First-principles data

PBEsol gives Au₂SnGeAs₂ in No. 1 a formation energy of -0.06 eV per atom. vdW-DF-C09 gives SrCu2O3 in Cmmm (at 5 GPa) an atomic volume of 12.5 Å³/atom. HSE06 predicts that PdTe (palladium telluride) in No. 166 has a theoretical energy band gap of 0.00 eV. Experimentally, PdTe (NiAs type, P63/mmc) has a band gap of 0 eV (a metal, no gap). HSE06 predicts that Sc4AsTe3 in Cmmm has a theoretical energy band gap of 0.00 eV.